Simulation summary

According to r²SCAN, cubic Al2 Gd3 Ni6 [Im-3m, No. 229] has a modulus of rigidity of 54 GPa and an elastic modulus (E) of 138 GPa.
According to r²SCAN, a (1 3 1)-oriented orthorhombic Nb5 Ti1 surface [Cmmm, No. 65] has a workfunction of 4.57 eV.
According to r²SCAN, a (1 0 2)-oriented tetragonal B1 Cu2 In1 Se4 surface [I-42m, No. 121] has an E_vac − E_VBM of 5.15 eV.
According to r²SCAN, a (1 2 0)-oriented orthorhombic Dy11 In9 Ni4 surface [Cmmm, No. 65] (no spin) has a surface energy σ of 1.20 J m-2.
According to r²SCAN+rVV10, the (112) surface of SrCu2Sb2 [P4/nmm] has a surface energy σ of 0.73 J m-2.
According to HSE06, monoclinic Cu2 Se1 Sn1 Te3 Zn1 [Cm, No. 8] has a V/N of 27.5 Å³/atom.
At the ensemble Monte Carlo (on r²SCAN's valleys corrected by HSE06) level, orthorhombic Ga1 K3 P2 [Ibam, No. 72] shows a percentage fall in electron velocity from its maximum on doubling the field of 34 %, a peak electron drift velocity of 1.28 10⁷ cm/s, a field required for 90% of maximum electron velocity of 48 kV/cm, a Monte Carlo electron mobility along the field of 270 cm²/(V s), an electron peak-velocity field of 63 kV/cm and an average energy per electron in an electric field of 100 kV/cm of 0.401 eV.
At the r²SCAN level, tetragonal As4 Cd2 Ge1 Sn1 [I-4, No. 82] shows a calculated density of 5.54 g/cm3, a formation energy with respect to competing phases of 3 meV atom⁻¹, a cohesive energy E_c of 2.76 eV/atom and a density of states at the Fermi level of 0.00 per eV per atom.
According to HSE06, Y4CuS3 [Cmmm] has a magnetic moment of 0.00 μB/atom.
According to HSE06, monoclinic B2 Er2 K2 O10 Se1 [P21/c, No. 14] (remark: 4f levels left out) has a computed lowest direct bandgap of 4.33 eV.
At the Boltzmann equation in PET-MAD, on a structure that the potential relaxed and DFT didn't level, trigonal Ca2 In2 S5 [P-3m1, No. 164] (temperature: 300) shows a Tr(κ_L)/3 at 300 K (BTE, ML interatomic potential) of 7.80 W m-1 K-1, a lattice contribution to the thermal conductivity at 300 K, maximum over all directions (Boltzmann transport, machine-learnt potential) of 11.17 W m-1 K-1, a lattice thermal conductivity along the least conductive direction at 300 K (BTE, machine-learned potential) of 1.08 W m-1 K-1, a ratio of maximum to minimum directional lattice thermal conductivity at 300 K from the Boltzmann transport equation with a machine learning interatomic potential of 10.36, an isotopically pure mean κ_L at 300 K (MLIP, BTE) of 7.87 W m-1 K-1 and a mean relative phonon linewidth at 300 K (BTE, machine-learning potential) of 1.23 %.
At the an independent-particle absorption spectrum (r²SCAN, shifted to HSE06's gap) level, orthorhombic In1 Se6 Y3 [Cmc21, No. 36] shows a computed offset of the absorption edge above E_g of 0.34 eV, a birefringence at a wavelength of 589 nm of 0.121 and a n at 589 nm of 2.86.